First-principles data

Cu₂In₂SbSn (P4̄m2), (001) in-plane biaxial strain of +4.5%, no out-of-plane cell relaxation | GGA-PBEsol | average distance from each atom to its closest neighbor: 2.827 Å | shortest In–neighbor distance in the first coordination shell: 2.847 Å | maximum distance from In to its first-shell neighbors: 2.847 Å
beta-BiI (C2/m), +3% uniaxial strain along [100], other dimensions held | PBE+D3(BJ) | average distance from each atom to its closest neighbor: 3.094 Å | shortest Bi–neighbor distance in the first coordination shell: 3.043 Å | maximum distance from Bi to its first-shell neighbors: 3.135 Å
CGe₂Si₅ (Pmm2), +5.4% shear, axes [010] and [001] | GGA-PBEsol | average distance from each atom to its closest neighbor: 2.156 Å | shortest Si–neighbor distance in the first coordination shell: 1.910 Å | maximum distance from Si to its first-shell neighbors: 2.458 Å
InGaTe2, sheet | GGA-PBE | average distance from each atom to its closest neighbor: 2.717 Å | thickness d from the bottommost to the topmost atom: 5.324 Å | length of lattice vector a: 4.239 Å | average distance from the Te site to its 3 nearest neighbors: 2.792 Å
Ge2SiN4 (Pm), +2% uniaxial strain along [010], other dimensions held | DFT-LDA | average distance from each atom to its closest neighbor: 1.786 Å | shortest N–neighbor distance in the first coordination shell: 1.736 Å | maximum distance from N to its first-shell neighbors: 1.863 Å
CoPdSi₂ (Pmm2), fixed CoNiSi₂ cell | GGA-PBEsol | average distance from each atom to its closest neighbor: 2.263 Å | average distance from the Pd site to its 6 nearest neighbors: 2.375 Å
GaInSTe₂, 2D form | GGA-PBEsol | average distance from each atom to its closest neighbor: 2.718 Å | thickness d from the bottommost to the topmost atom: 6.717 Å | length of lattice vector a: 3.879 Å | average distance from the Ga site to its 3 nearest neighbors: 2.462 Å
1T-SnSe2 (P-3m1), +2.25% shear strain between [11-20] and [1-100] | PBE+D3(BJ) | average distance from each atom to its closest neighbor: 2.713 Å | shortest Sn–neighbor distance in the first coordination shell: 2.713 Å | maximum distance from Sn to its first-shell neighbors: 2.741 Å
Hf₂SSe₂Te (P3m1), +2.25% shear, axes [112̄0] and [0001] | r2SCAN+D3(BJ) | average distance from each atom to its closest neighbor: 2.659 Å | shortest Hf–neighbor distance in the first coordination shell: 2.558 Å | maximum distance from Hf to its first-shell neighbors: 2.869 Å
C₂HfSi (P3m1), [0001] axis strained by +2%, remaining dimensions unchanged | GGA-PBEsol | average distance from each atom to its closest neighbor: 1.959 Å | shortest Hf–neighbor distance in the first coordination shell: 2.084 Å | maximum distance from Hf to its first-shell neighbors: 2.248 Å
double perovskite La₂LiO₆Ru, (010) in-plane biaxial strain of -2.25%, no out-of-plane cell relaxation | GGA-PBE | average distance from each atom to its closest neighbor: 2.050 Å | shortest Ru–neighbor distance in the first coordination shell: 1.948 Å | maximum distance from Ru to its first-shell neighbors: 1.969 Å
WHf3Se2Te6 (P3m1), on the lattice of WMo3Se2Te6 | rev-vdW-DF2 | average distance from each atom to its closest neighbor: 2.757 Å | average distance from the Hf site to its 6 nearest neighbors: 2.817 Å
Ga₈S₂Se₃Te₃ (P3m1) | PBE+D3(BJ) | average distance from each atom to its closest neighbor: 2.487 Å | length of lattice vector a: 3.857 Å | lattice parameter c: 32.13 Å | average distance from the Ga site to its 4 nearest neighbors: 2.510 Å
Mn₃NRh (Pm3̄m), (001) in-plane biaxial strain of +3.6%, no out-of-plane cell relaxation | GGA-PBEsol (remark: doubtful) | average distance from each atom to its closest neighbor: 2.043 Å | shortest Mn–neighbor distance in the first coordination shell: 1.853 Å | maximum distance from Mn to its first-shell neighbors: 1.920 Å
AlAsGaP (Pmm2), (010) in-plane biaxial strain of +2.4%, no out-of-plane cell relaxation | r²SCAN | average distance from each atom to its closest neighbor: 2.435 Å | shortest As–neighbor distance in the first coordination shell: 2.468 Å | maximum distance from As to its first-shell neighbors: 2.488 Å
ordered Ga₀.₁₂₅Al₀.₈₇₅N (P3m1), fixed InAl₇N₈ cell | GGA-PBEsol | average distance from each atom to its closest neighbor: 1.924 Å | average distance from the Ga site to its 4 nearest neighbors: 1.960 Å
ordered Cd₀.₅Mg₀.₅Cl₂, 2D form, +3.2% in-plane biaxial strain | GGA-PBE | average distance from each atom to its closest neighbor: 2.589 Å | thickness d from the bottommost to the topmost atom: 2.731 Å | shortest Cl–neighbor distance in the first coordination shell: 2.562 Å | maximum distance from Cl to its first-shell neighbors: 2.705 Å
InGa2As3 (I-4m2), +1.6% biaxial strain in the (001) plane, other dimensions held | GGA-PBEsol | average distance from each atom to its closest neighbor: 2.519 Å | shortest As–neighbor distance in the first coordination shell: 2.495 Å | maximum distance from As to its first-shell neighbors: 2.631 Å
NaNbCl₆ (sodium hexachloroniobate(V)), 2D form | GGA-PBEsol | average distance from each atom to its closest neighbor: 2.406 Å
Cl₂I₂MnNi (Cm), [001] axis strained by +2.4%, remaining dimensions unchanged | rev-vdW-DF2 | average distance from each atom to its closest neighbor: 2.580 Å | shortest Mn–neighbor distance in the first coordination shell: 2.528 Å | maximum distance from Mn to its first-shell neighbors: 2.535 Å
ZnF₂ (zinc(II) fluoride) (P4₂/mnm), fixed MgF₂ cell | GGA-PBEsol | average distance from each atom to its closest neighbor: 1.973 Å | average distance from the Zn site to its 6 nearest neighbors: 1.994 Å
AlAs (aluminium arsenide) (F4̄3m), fixed AlP cell | GGA-PBEsol | average distance from each atom to its closest neighbor: 2.369 Å | average distance from the As site to its 4 nearest neighbors: 2.369 Å
GeS₄Sb₂, 2D form, fixed GeSb₂Se₄ cell | rev-vdW-DF2 | average distance from each atom to its closest neighbor: 2.690 Å | thickness d from the bottommost to the topmost atom: 9.702 Å | avg. 1NN shell distance (S site): 2.758 Å
N₅Ti₂V₂Zr (Immm), (001) in-plane biaxial strain of +1%, no out-of-plane cell relaxation | GGA-PBE | average distance from each atom to its closest neighbor: 2.106 Å | shortest Ti–neighbor distance in the first coordination shell: 2.084 Å | maximum distance from Ti to its first-shell neighbors: 2.233 Å
hawleyite (cadmium monosulfide), [111] axis strained by +2%, remaining dimensions unchanged | GGA-PBE | average distance from each atom to its closest neighbor: 2.576 Å | shortest S–neighbor distance in the first coordination shell: 2.576 Å | maximum distance from S to its first-shell neighbors: 2.587 Å
Ag₃Pd₃Sn₂ (Pm), fixed Ag₃Cu₃Sn₂ cell | GGA-PBEsol | average distance from each atom to its closest neighbor: 2.722 Å | avg. 1NN shell distance (Pd site): 2.820 Å
Hf₂O₆PbSr (Pmm2), +0.75% shear, axes [010] and [100] | GGA-PBE | average distance from each atom to its closest neighbor: 2.166 Å | shortest Pb–neighbor distance in the first coordination shell: 2.537 Å | maximum distance from Pb to its first-shell neighbors: 2.571 Å
O₆Pb₂SnTi (Amm2) | GGA-PBEsol (remark: doubtful: the cell's symmetry or starting geometry may have kept it from a lower structure) | average distance from each atom to its closest neighbor: 2.045 Å | shortest O–neighbor distance in the first coordination shell: 1.791 Å | maximum distance from O to its first-shell neighbors: 2.264 Å
In2AsSb (P-4m2), +3% biaxial strain in the (001) plane, other dimensions held | GGA-PBEsol | average distance from each atom to its closest neighbor: 2.759 Å | shortest Sb–neighbor distance in the first coordination shell: 2.847 Å | maximum distance from Sb to its first-shell neighbors: 2.847 Å
YBiCr2O6 (R3), +3.6% biaxial strain in the (0001) plane, other dimensions held | GGA-PBE | average distance from each atom to its closest neighbor: 2.124 Å | shortest Cr–neighbor distance in the first coordination shell: 2.032 Å | maximum distance from Cr to its first-shell neighbors: 2.201 Å
MoNW (P2/m), +3% shear, axes [010] and [100] | r²SCAN | average distance from each atom to its closest neighbor: 2.147 Å | shortest W–neighbor distance in the first coordination shell: 2.138 Å | maximum distance from W to its first-shell neighbors: 2.156 Å
MgZnO2 (R-3m), +3% uniaxial strain along [11-20], other dimensions held | r²SCAN | average distance from each atom to its closest neighbor: 2.114 Å | shortest O–neighbor distance in the first coordination shell: 2.104 Å | maximum distance from O to its first-shell neighbors: 2.171 Å